Computed values

alpha-quartz-type GaAsO4 (P3121) | r²SCAN+rVV10 | magnetic moment per atom 0.00 μ_B/atom